Relaxed structures from a DFT study of the aqueous cleavage of the Mo-O bond of MoO2(OH)-OMoO2OH (a cluster model of MoO3) by H3PO4; 2 further explicit waters

They can include metastable forms and fragments. Learned potentials proposed many of the starting structures.

The reactants' complex (9 H, 2 Mo, 13 O and 1 P atoms, singlet), relaxed in B3LYP-D4 in a continuum of water:
25
pbc="F F F"
O 1.475 -0.865 -3.878
Mo 1.146 -0.501 -2.234
O 2.438 -1.1 -1.235
O -0.339 -1.296 -1.734
O 1.002 1.388 -2.004
Mo 0.973 2.657 -0.641
O 1.659 1.937 0.911
O 1.904 4.009 -1.077
O -0.65 3.16 -0.379
O 1.948 -1.59 1.289
P 0.459 -1.381 1.715
O -0.475 -2.158 0.732
O 0.31 -2.1 3.102
O 0.085 0.06 1.879
O -2.018 1.171 0.837
O -2.749 -0.15 -1.164
H -0.448 -1.85 -0.233
H 1.091 1.238 1.37
H 2.169 -1.393 0.32
H -1.632 1.996 0.432
H 0.55 -3.044 3.13
H -2.353 0.586 0.027
H -1.235 0.691 1.271
H -1.93 -0.605 -1.477
H -3.38 -0.859 -0.959

The products' complex (9 H, 2 Mo, 13 O and 1 P atoms, singlet), relaxed in B3LYP-D4 in a continuum of water:
25
pbc="F F F"
O -1.868 -1.441 0.605
Mo -2.093 -0.226 1.837
O -3.456 -0.643 2.788
O -0.504 -0.102 2.907
O -2.364 1.331 1.086
Mo -0.717 0.833 -2.253
O -2.149 -0.033 -2.497
O -0.344 1.662 -3.685
O -0.951 2.072 -0.904
O 0.714 -0.358 -1.826
P 1.109 -1.751 -1.216
O 1.868 -2.55 -2.339
O -0.209 -2.543 -0.971
O 2.008 -1.589 -0.046
O 1.764 0.297 1.678
O 1.471 2.528 0.491
H -0.468 -0.519 3.785
H -1.552 1.811 -0.11
H 0.905 0.132 2.186
H 1.357 -2.741 -3.147
H -0.887 -2.1 -0.343
H 1.663 1.197 1.177
H 1.861 -0.448 0.988
H 0.656 2.469 -0.054
H 2.188 2.714 -0.136

An intermediate (9 H, 2 Mo, 13 O and 1 P atoms, singlet), relaxed in B3LYP-D4 in a continuum of water:
25
pbc="F F F"
O 1.448 1.377 -2.315
Mo 2.505 0.477 -1.236
O 4.033 0.257 -1.992
O 2.714 1.381 0.239
O 1.739 -1.206 -0.853
Mo 0.435 -2.191 0.071
O 0.05 -3.417 -1.046
O 1.344 -2.996 1.257
O -1.078 -0.953 -1.207
O -1.449 0.929 2.762
P -0.527 0.85 1.479
O 0.64 1.86 1.772
O -1.384 1.268 0.311
O 0.059 -0.548 1.337
O -0.495 2.744 -1.513
O -1.456 -2.749 1.071
H -1.03 0.654 3.597
H -1.889 -1.432 -1.439
H -0.901 2.169 -0.743
H 1.459 1.721 1.199
H -1.361 -0.108 -0.78
H -1.162 2.828 -2.218
H 0.314 2.195 -1.89
H -2.173 -3.045 0.484
H -1.834 -2.066 1.652

An intermediate (9 H, 2 Mo, 13 O and 1 P atoms, singlet), relaxed in B3LYP-D4 in a continuum of water:
25
pbc="F F F"
O 0.719 -2.262 -1.572
Mo 0.597 -0.655 -2.153
O 0.935 -0.717 -3.812
O -1.18 0.017 -1.982
O 1.867 0.461 -1.424
Mo 2.067 1.185 0.401
O 3.076 2.503 0.05
O 3.096 0.012 1.067
O 1.243 1.871 2.05
O -2.201 0.076 0.448
P -0.967 -0.32 1.334
O -1.218 -1.732 1.919
O -0.925 0.63 2.563
O 0.298 -0.222 0.514
O -1.049 -3.568 0.175
O 0.293 2.523 -0.527
H -1.967 0.103 -0.527
H -0.093 1.228 2.501
H -1.881 -3.719 -0.302
H -1.203 -2.504 1.224
H 1.165 2.838 2.101
H -0.435 -3.18 -0.488
H -1.678 0.285 -2.775
H -0.111 3.142 0.102
H -0.448 2.006 -0.886

An intermediate (9 H, 2 Mo, 13 O and 1 P atoms, singlet), relaxed in B3LYP-D4 in a continuum of water:
25
pbc="F F F"
O 2.731 -1.114 -1.393
Mo 2.208 -2.102 0.065
O 3.405 -3.264 0.373
O 0.733 -2.898 -0.274
O 1.928 -0.987 1.573
Mo -0.276 0.444 1.781
O -0.892 -1.073 2.193
O -1.611 1.495 1.796
O 0.83 1.167 3.106
O -0.25 2.382 -1.703
P -0.141 0.84 -1.54
O 0.871 0.277 -2.479
O -1.589 0.285 -1.711
O 0.288 0.518 -0.053
O -1.865 -2.144 -0.957
O -1.869 3.578 -0.118
H -1.915 2.959 0.64
H 1.39 0.587 3.655
H -0.922 2.87 -1.096
H 2.554 -0.988 2.319
H -2.773 3.621 -0.468
H -1.721 -0.7 -1.44
H -0.963 -2.458 -0.723
H 2.012 -0.564 -1.878
H -2.165 -2.73 -1.669

An intermediate (9 H, 2 Mo, 13 O and 1 P atoms, singlet), relaxed in B3LYP-D4 in a continuum of water:
25
pbc="F F F"
O 0.112 -2.852 0.08
Mo 1.255 -1.792 0.827
O 2.181 -0.941 -0.389
O 2.341 -2.759 1.726
O 0.498 -0.544 2.205
Mo -0.605 1.216 1.855
O -2.14 0.61 2.224
O -0.063 1.915 3.297
O -1.079 2.752 0.788
O -1.107 1.931 -1.699
P -0.631 0.459 -1.507
O 0.767 0.287 -2.183
O -1.662 -0.393 -2.274
O -0.523 0.108 -0.032
O -1.094 -2.838 -2.352
O 1.576 1.757 1.017
H 1.63 2.612 0.559
H -0.536 3.552 0.902
H -1.145 2.426 -0.822
H 0.836 -0.643 3.114
H 1.949 1.107 0.394
H -0.659 -2.95 -1.47
H -1.457 -1.421 -2.347
H 1.431 -0.187 -1.58
H -1.876 -3.413 -2.335

The products' complex (9 H, 2 Mo, 13 O and 1 P atoms, singlet), relaxed in B3LYP-D4 in a continuum of water:
25
pbc="F F F"
O 2.662 -0.947 -1.036
Mo 2.259 -2.086 0.347
O 3.217 -3.476 0.172
O 0.613 -2.529 0.271
O 2.579 -1.301 2.046
Mo -0.535 0.715 1.779
O -1.518 -0.653 1.966
O -1.445 2.077 2.237
O 0.955 0.612 2.866
O -0.556 2.403 -1.917
P -0.301 0.91 -1.567
O 0.849 0.347 -2.326
O -1.66 0.181 -1.78
O 0.012 0.853 -0.02
O -1.729 -2.296 -1.193
O -2.025 3.663 -0.226
H -1.926 3.216 0.637
H 1.582 -0.155 2.692
H -1.17 2.913 -1.269
H 3.414 -1.471 2.519
H -2.971 3.604 -0.434
H -1.684 -0.83 -1.567
H -0.915 -2.465 -0.669
H 1.948 -0.421 -1.549
H -1.654 -2.865 -1.975

The products' complex (9 H, 2 Mo, 13 O and 1 P atoms, singlet), relaxed in B3LYP-D4 in a continuum of water:
25
pbc="F F F"
O 2.333 -0.925 -1.477
Mo 1.354 -2.202 -2.07
O 2.227 -3.088 -3.233
O 0.913 -3.376 -0.713
O -0.16 -1.512 -2.902
Mo -0.96 1.437 -0.397
O -2.447 1.298 0.419
O -1.227 0.801 -1.959
O -0.846 3.276 -0.814
O -0.226 -0.271 0.411
P -0.536 -1.16 1.619
O -2.105 -1.34 1.746
O -0.074 -0.253 2.847
O 0.106 -2.497 1.602
O -0.067 2.262 1.594
O 1.305 1.519 -0.782
H 0.621 -3.044 0.199
H -0.885 3.933 -0.098
H -0.568 -0.665 -2.582
H -2.618 -0.522 1.583
H -0.238 -0.611 3.737
H 0.837 2.599 1.483
H -0.006 1.571 2.285
H 1.561 2.126 -1.494
H 1.708 0.645 -1.005

The reactants' complex (9 H, 2 Mo, 13 O and 1 P atoms, singlet), relaxed in B3LYP-D4 in a continuum of water:
25
pbc="F F F"
O 2.266 -2.968 -2.183
Mo 1.246 -1.827 -1.398
O 1.062 -0.409 -2.402
O -0.332 -2.531 -1.138
O 2.016 -1.326 0.267
Mo 1.914 -0.114 1.684
O 3.382 0.732 1.589
O 2.075 -1.108 3.049
O 1.065 1.482 2.892
O -1.282 0.742 -2.557
P -2.168 0.425 -1.303
O -3.582 1.029 -1.631
O -1.565 0.94 -0.035
O -2.5 -1.101 -1.275
O 1.073 1.378 0.154
O -0.324 -0.582 1.765
H -0.348 0.35 -2.523
H 1.037 2.361 2.474
H -1.685 -1.703 -1.207
H -3.663 1.993 -1.514
H 0.174 1.312 3.247
H 1.451 1.216 -0.729
H 0.089 1.336 0.019
H -0.903 -0.1 1.117
H -0.501 -1.528 1.637
